{"formula": "trigonal TiCuAl", "sg": "P3m1, #156", "xc": "PET-OMat-S (machine-learned potential)", "ΔEf [eV atom⁻¹]": -0.1}
{"formula": "tetragonal CsRb4Fe3O6", "sg": "I-42d, #122", "xc": "PBE+U", "ΔEf [eV atom⁻¹]": -1.6}
{"formula": "La2BiAlO6", "sg": "P-6m2", "xc": "RPBE", "ΔEf [eV atom⁻¹]": -2.6}
{"formula": "trigonal TaReS3Te", "sg": "P3m1, #156", "xc": "PBE+D3(BJ)", "ΔEf [eV atom⁻¹]": -0.7}
{"formula": "tetragonal TlInTe2", "sg": "I4/mcm, #140", "xc": "DFT-PBE", "remark": "doubtful: it includes the strain energy of another functional's geometry", "ΔEf [eV atom⁻¹]": -0.4}
{"formula": "WTiTe4", "case": "sheet", "xc": "DFT-PBEsol", "ΔEf [eV atom⁻¹]": -0.3}
{"formula": "Ba2FeTaO6", "sg": "P4/mmm", "case": "spins ferromagnetic", "xc": "DFT-PBEsol", "remark": "doubtful: it includes the strain energy of another functional's geometry", "ΔEf [eV atom⁻¹]": -2.6}
{"formula": "monoclinic Li2InBiS4", "sg": "C2/m, #12", "xc": "vdW-DF", "ΔEf [eV atom⁻¹]": -1.0}
{"formula": "InGaSeTe", "sg": "Fmmm", "xc": "DFT-PBE", "ΔEf [eV atom⁻¹]": -0.4}
{"formula": "monoclinic LaYSc8Ga2N12", "sg": "C2/m, #12", "xc": "PET-OMat-S (machine-learned potential)", "ΔEf [eV atom⁻¹]": -1.4}
{"formula": "tetragonal NiCuAl", "sg": "I4mm, #107", "xc": "PET-OMat-S (machine-learned potential)", "ΔEf [eV atom⁻¹]": -0.3}
{"formula": "Sc2Se2Te", "sg": "I-4m2", "xc": "DFT-PBEsol", "ΔEf [eV atom⁻¹]": -1.3}
{"formula": "tetragonal InYAs2N4", "sg": "P-4m2, #115", "xc": "PET-OMAD-S (machine-learned potential)", "ΔEf [eV atom⁻¹]": -0.1}
{"formula": "monoclinic HfO2", "sg": "P2_1/c, #14", "lab value": "formation enthalpy = -1113 kJ/mol (monoclinic, 298 K)", "xc": "DFT-PBE", "remark": "doubtful: it includes the strain energy of another functional's geometry", "ΔEf [eV atom⁻¹]": -3.4}
{"formula": "tetragonal MgIn2SiO6", "sg": "I4/m, #87", "xc": "DFT (LDA)", "ΔEf [eV atom⁻¹]": -2.3}
{"formula": "trigonal NbTa3Co8", "sg": "P3m1, #156", "xc": "DFT-PBE", "remark": "doubtful: it includes the strain energy of another functional's geometry", "ΔEf [eV atom⁻¹]": -0.2}